Calculated properties

Compound, Symmetry, Case, Functional, Remark, Substitution energy [eV]
Ni2RuMgC, No. 123, "substitutional Fe impurity at the Ru site, 1 in 6", PBEsol, -, 0.14
Si5C, P2/m, "As substituting for Si (site 3 of 5), 1 in 20", LDA, doubtful: it includes the strain energy of another functional's geometry, -0.14
FeSi (iron monosilicide), No. 221, "substitutional Pb impurity at the Si site, 1 in 16", r2SCAN, -, 5.59
AlGaInSb3, No. 38, "substitutional Ge impurity at the Al site, 1 in 4", HSE06, -, 0.45
Ti2MnPd9, P4/mmm, "Mg substituting for Mn, 1 in 4", r2SCAN, -, -0.44
VCa2N3, No. 36, "substitutional Ta impurity at the vanadium site, 1 in 6", LDA, doubtful: it includes the strain energy of another functional's geometry, -0.52
weissbergite (thallium antimony sulfide), -, "substitutional P impurity at the S site (site 4 of 4), 1 in 16", PET-OMat-S (machine-learned potential), -, 1.56
Ru2HfGe, No. 225, "substitutional Pb impurity at the Ge site, 1 in 8", r2SCAN, -, 1.71
MnZrGe2, No. 129, "substitutional vanadium impurity at the Mn site, 1 in 8", PET-OMat-S (machine-learned potential), -, 0.10
vysotskite (palladium sulfide), -, "substitutional Mg impurity at the Pd site (site 2 of 3), 1 in 16", vdW-DF3-opt1, doubtful: it includes the strain energy of another functional's geometry, -1.47
ZnRh4Sc3, No. 166, "substitutional Lu impurity at the Sc site (14-fold site), 1 in 12", PET-MAD-S 1.6 (machine-learned potential), -, 0.31
InYb2Ge2, No. 127, "substitutional Al impurity at the In site, 1 in 6", MACE-MPA-0 (machine-learned potential), -, 0.09
MnPt, No. 123, "substitutional Mg impurity at the Mn site, 1 in 16", r2SCAN, -, -0.23
corundum-type titanium(III) oxide, -, "substitutional C impurity at the O site, 1 in 24", HSE06, -, 5.57
NiRhScY, No. 216, "substitutional Zr impurity at the Sc site, 1 in 8", r²SCAN+SOC, doubtful: it includes the strain energy of another functional's geometry, 0.31
beta-Al2TiO5, Cmcm, "Ir substituting for Al, 1 in 12", r²SCAN+rVV10, -, 7.87
Cu4YCa2Ge4, No. 12, "substitutional La impurity at the Ca site, 1 in 6", PET-OMat-S (machine-learned potential), -, -0.62
L12 Ni3Pt, -, "substitutional Sc impurity at the Pt site, 1 in 8", PBEsol, -, -0.98
CaY2ZrP4, P2/m, "Sc substituting for Zr, 1 in 4", PET-OMat-S (machine-learned potential), -, 0.30
In7P5As2, No. 119, "substitutional Zn impurity at the In site (site 2 of 4), 1 in 14", HSE06, doubtful: it includes the strain energy of another functional's geometry, 1.00
Al5Ni3PtRu, No. 99, "substitutional Zn impurity at the Al site (site 2 of 5), 1 in 20", r2SCAN, -, 0.83
Sn3Te2S2, No. 2, "substitutional Se impurity at the Te site, 1 in 10", HSE06, doubtful: it includes the strain energy of another functional's geometry, -0.19
Ti3Se4, No. 176, "substitutional Mo impurity at the Ti site, 1 in 12", HSE06, doubtful: it includes the strain energy of another functional's geometry, 1.90
PtCuZn3, C2/c, "Cd substituting for Cu, 1 in 6", r²SCAN+SOC, doubtful: it includes the strain energy of another functional's geometry, 0.55